hybrid DFT (HSE06) gives La3In2Ga [P-3m1, #164] (-0.75% uniaxial strain parallel to [11-20]) a calculated band gap of 0.00 eV.